Computed values

r2SCAN meta-GGA predicts that a neutral Zn vacancy in Mg3ZnS3O (Amm2) (32-atom cell) has an avg. 1NN radial relaxation around the defect (+ outward, − inward) of -0.127 Å and a maximum host-atom displacement of 0.234 Å.
r2SCAN meta-GGA predicts that the neutral v_C defect in rock-salt TiC (Fm-3m) (32-atom supercell) has an avg. 1NN radial relaxation around the defect (+ outward, − inward) of 0.084 Å and a maximum host-atom displacement of 0.084 Å.
DFT (PBEsol) predicts that a neutral Sc vacancy in ScTiN2 (R-3m) (28-atom cell) has an avg. 1NN radial relaxation around the defect (+ outward, − inward) of 0.082 Å and a maximum host-atom displacement of 0.084 Å.
DFT (PBE) gives the neutral v_Te defect in wurtzite MgTe (36-atom supercell) an avg. 1NN radial relaxation around the defect (+ outward, − inward) of -0.362 Å and a maximum host-atom displacement of 0.522 Å.